[ωB97M-V/SMD//B3LYP-D4] B-O bond cleavage in BF2-OSi(OH)3 (a borosilicate glass cluster model) by F⁻ in aqueous solution, 3 extra explicit H2O, [etchant] = 1 M, associative pathway (remark: this method missed its lab check): relative electronic energy of the adduct intermediate (separated reactants set to zero) = -128.7 kJ mol⁻¹
[ωB97X-D3(BJ)] transition state of the gas-phase abstraction Al(N(CH3)2)3 + CH3 → Al(CH3NCH2)(N(CH3)2)2 + CH4, on the doublet potential energy surface: magnitude of the imaginary wavenumber = 1464 cm^-1, sum of Hirshfeld charges on the atoms of the first reactant = 0.06 e, integrated spin density on the atoms of reactant 1 = 0.45
[DD-r2SCAN] wurtzite GaN (space group P63mc), Cd on Ga's site next to interstitial Li, in its lowest form at each charge (remark: not checked against measurements): minimum principal component of the elastic dipole tensor for q = 0 (positive = expansive) = 15.4 eV, middle principal value of the elastic dipole tensor P_ij at q = 0 (positive = expands the crystal) = 16.3 eV, largest eigenvalue of the defect force-dipole tensor at charge 0 (positive when the defect expands the lattice) = 16.8 eV
[ωB97X-D3(BJ)] association complex formed by WH2Cl3 and BH3 in the gas phase before they exchange ligands to yield WH3Cl2 and BH2Cl, in the doublet electronic state: sum of Hirshfeld charges on the atoms of the first reactant = -0.06 e, integrated spin density on the atoms of reactant 1 = 0.98
[optB88-vdW//rev-vdW-DF2] N2H4 on N(CH3)2/Mo(110) at a precoverage of 2.7 N(CH3)2/nm², in-plane cell area 1.12 nm² (remark: the same calculation in rev-vdW-DF2 missed its lab check on clean surfaces): surface binding energy of the adsorbate, E_b (negative if bound) = -1.35 eV, adsorption energy relative to that on the clean surface (positive = destabilized) = 0.36 eV
[r2SCAN+rVV10//rev-vdW-DF2] Ni(tmeda) adsorbed on Al-terminated NiAl(100), tmeda: tetramethylethylenediamine (remark: the same calculation in rev-vdW-DF2 missed its lab check): formation energy referenced to solid Ni and gas-phase CH4, NH3 and H2 = 4.27 eV
[PBEsol ΔSCF on r2SCAN+rVV10 geometries] bare, unpassivated (001) surface of the C54 polymorph of TiSi2, C atom (bonded to H and 2 C, and to Ti of the surface) of intact adsorbed RuCp2, coverage = 0.64/nm2 (remark: not checked against measurements; the thin slab distorts; the surface is metastable, as it has a lower form; partly dissociated, with a bond stretched by over 18%; a bond of the surface opens): C 1s CLS (reference: C bonded to H, 2 C and Ru in RuCp2 gas, adsorbate-free surface WF added) = -2.58 eV
[r2SCAN+rVV10] rearranged amorphous SiO2 with free OH groups after adsorption of 1.4 HCl/nm², surface area of 1.45 nm² per cell (remark: a rebuilt layer, which a real surface needn't reach; one patch of a glass that a learned potential made): mean Bader charge of added Cl bonded to 1 Si = -0.78 e, d(Cl-Si), mean for added Cl bonded to 1 Si = 2.019 Å
[optB86b-vdW on r2SCAN geometries] Ni2Al3 (space group P-3m1), K on Ni's site, rich limits set by the pure elements or spontaneous vacancies, ignoring other compounds (remark: not checked against measurements): heat of solution of bulk potassium at the Ni-rich limit = 6.23 eV, heat of solution of bulk potassium at the Al-rich limit = 4.69 eV
[r2SCAN+rVV10//rev-vdW-DF2] AlH(CH3)2* dissociation to Al(CH3)2* + H* on the (110) face of Al-terminated Al3Ti carrying 3.6 CH3CH(CH3)O per nm², in-plane cell area 1.4 nm² (remark: the same calculation in rev-vdW-DF2 missed its lab check on clean surfaces' barriers; the layer rearranges into a higher form than its reference, and a lower one may exist; the barrier may be too low, as DFT didn't follow the whole path): apparent activation barrier, referenced to the gas-phase reactant = -0.11 eV
[HSE06 hybrid DFT] zinc-blende GaAs (space group F-43m), Mg on Ga's site next to a vacancy of As, in its lowest form at each charge (remark: a charge isn't stable at this strain): formation energy change ΔE_form at the VBM for defect charge -1 and a +1.5% hydrostatic change in cell volume = 101 meV, formation energy shift for q = -1 at E_F = E_V under +2% in-plane biaxial strain on (001), energetically preferred orientation = -82 meV, E_form(ε = +1%) − E_form(ε = 0), uniaxial σ ∥ [110], q = -1, E_F = E_V, lowest-energy orientation = -43 meV
[HSE06 ΔSCF on r2SCAN+rVV10 geometries] bare Si(100) in the p(2×2) buckled-dimer reconstruction, C atom (bonded to 2 H, N and C) of intact adsorbed EtNH2, coverage = 0.85/nm2: C 1s core-level binding energy (CLBE, from the surface's pre-adsorption vacuum level, aligned to one measured peak) = 291.72 eV
[HSE06-D3(BJ)//r2SCAN+rVV10] clean Si(001)-2×1, with its top layer of As, neutral Al atom on Si's site, 2.36 nm² cell (remark: r2SCAN+rVV10 missed its lab check; its electronic state is in doubt): segregation energy from the ninth to the second atomic layer, negative if favourable = -0.86 eV, E_seg, 9th → 3rd layer, between dimer rows (negative if favorable) = -0.35 eV, segregation energy to the 4th atomic layer from the 9th, between the dimer rows (negative = energetically favored) = -0.17 eV, segregation energy from layer 9 to layer 4 (beneath a dimer row), negative if favorable = 0.16 eV, segregation energy from layer 9 to layer 6, negative if favorable = -0.03 eV
[DFT (PBEsol)] hexagonal Co (cobalt) (space group No. 194), free-standing 1.19 nm thick (0001) film, thickness: 6 atomic layers, top-side adsorbate: ordered Cl at 9.6 atoms/nm², temperature: 300 K, transport direction: [11-20] (remark: not checked against measurements; the adsorbed atoms are so close that they probably repel and overlap): ballistic conductance per unit width for a Fermi level shift of -0.2 eV = 14.3 G₀/nm, ballistic conductance per unit width for a Fermi level shift of -0.1 eV = 14.4 G₀/nm, ballistic conductance per unit width for a Fermi level shift of +0.1 eV = 15.1 G₀/nm, ballistic conductance per unit width for a Fermi level shift of +0.2 eV = 15.7 G₀/nm
[PBE0-D3(BJ)/SMD//B3LYP-D4] Ge–O bond cleavage in Ge(OGeH3)(OH)2-OGeH3 (a cluster model of GeO2) by HF2⁻ in aqueous solution, 3 extra explicit H2O, [etchant] = 1 M, associative pathway (remark: this method missed its lab check): product-complex free energy at 25 °C, referenced to the free reactants = 0.3 kJ mol⁻¹
[BEEF-vdW on rescaled rev-vdW-DF2 geometries] oxygen interstitial in the subsurface region of TaSi2(10-12) (Si-terminated), 10 O* per cell, areal density 9.8 nm⁻², weakest-binding one moved to its minimum-energy site 2.15–4.3 Å under the surface, other O* staying adsorbed (remark: the same calculation in rev-vdW-DF2 missed its lab check on pure metals; reference state: metastable, as a structure with one of the layer's atoms under the surface lies lower): E_rel with respect to O_ads = 3.01 eV
[optB88-vdW//rev-vdW-DF2] surface reaction CH3CHCH_ads → CH3CCH_ads + H_ads on NiSi(010) terminated by both Ni and Si atoms (axis convention b < a < c) (remark: the same calculation in rev-vdW-DF2 missed its lab check): E_TS − E_IS, with the adsorbed reactant as initial state = 0.68 eV
[r2SCAN+rVV10] polar orthorhombic (Pca21) HfO2 with Sc on 12.5% of the cation sites and compensating vacancies on 3.12% of the O sites, ε = +2% (biaxial), (001) film, Hf28Sc4O62 SQS supercell, uniform P reversal along the tetragonal-mediated path (remark: not checked against measurements; the tetragonal structure is distorted): transition-state energy for polarization switching, relative to the initial polar state = 73.6 meV per formula unit, E_reversed − E_initial (dopants fixed in place) = 39.0 meV per formula unit, P_s = ΔP/2 along the c axis = 43.2 μC/cm2
[r2SCAN on r2SCAN+rVV10 geometries] slab model of the orthorhombic Pca21 ZrO2 (101) surface (free-standing, 8 cation layers), polar axis [001], 37 Å² surface cell with 1 × (N substituted for O on the P+ surface, H⁺ adsorbed on the P− surface) (remark: not checked against measurements; the bare film is only metastable): ΔE per added surface charge pair vs. the bare slab (NH3 consumed, H2O released, ΔE < 0 is favorable) = 0.091 eV
[harmonic transition-state theory on RPBE//rev-vdW-DF2] reaction Ru(EtCp)(dmpd)* → Ru(dmpd)* + (EtCp)* on Ru(10-15) precovered with 5.9 NH per nm², 1.69 nm² cell, dmpd: 2,4-dimethylpentadienyl (remark: the layer rearranges into a higher form than its reference, and a lower one may exist; the barrier may be far too high, as the path may not begin at the reactant's lowest pose; the saddle has no imaginary mode on a rigid slab; the search may have missed a lower arrangement of the layer; may be too fast, as any rise to the separated fragments isn't counted; the reactant is unbound in this method, so this means little): log10(k_f/s⁻¹) at 200 °C = 1.2, log10(k_f/s⁻¹) at 300 °C = 3.3, log10(k_f/s⁻¹) at 400 °C = 4.7
[TASK on r2SCAN geometries] In-site-doped In2O3 (Ia-3) with [Mo]/([Mo] + [In]) = 3.12% (9.5×10²⁰ cm⁻³), dopants: neutral and periodic, site neighbors: 6 O, lattice: undoped r2SCAN, site symmetry: -3, SOC: off (remark: not checked against measurements; another form is close in energy, and other methods may prefer it): Mo character at the bottom of the conduction band = 5.8 %, exchange splitting of the conduction band minimum (minority minus majority spin) = -0.002 eV
[r2SCAN meta-GGA] Ta (space group P42/mnm), dissolved Zn (remark: this method missed its lab check): equilibrium E_a for interstitial diffusion, from the ground-state site = 3.70 eV
[r2SCAN+rVV10] CH4 adsorbed on zinc-blende ZnS(110), with one H2S for each top Zn, a third of them split into SH and H, coverage 0.82 per nm², intact: minimum non-bonding separation of adsorbate H from surface S = 3.10 Å, largest change in C-H bond length on adsorption = 0.003 Å
[r2SCAN+rVV10] hydroxylated (-111) face of monoclinic-phase HfO2 with singly coordinated OH at 2.3 nm⁻² and bridging OH at 2.3 nm⁻², band of the bend of OH bonded to Mo (mixed with the Hf-O stretch of O bonded to Hf and Mo; one mode per cell) at the reacting site after the step O-MoO2Cl* + H2O → O-MoO2(OH)* + HCl (earlier: MoO2Cl2 binds at O-H and loses Cl as HCl), in-plane cell area of 1.3 nm² (remark: not checked against measurements; the product may have lower forms): absolute IR intensity A per cell (E-field perpendicular to the surface) = 120 km/mol